Simulation summary

With PBE, we obtain for CaF2-type CoSi₂ (under biaxial strain of +2.4% in the (001) plane, other dimensions fixed) a mean distance to the nearest neighbour of 2.357 Å, a shortest distance from Si to its first shell of neighbours of 2.357 Å and a longest distance from Si to its first shell of neighbours of 2.357 Å.
With PBEsol, we obtain for Au₅Ga in R32 (-1% equibiaxial strain in (112̄0)) a lattice constant a of 4.980 Å, a lattice constant c of 13.88 Å, a density of 17.38 g/cm³, a mean distance to the nearest neighbour of 2.828 Å, a shortest distance from Ga to its first shell of neighbours of 2.817 Å and a longest distance from Ga to its first shell of neighbours of 2.936 Å.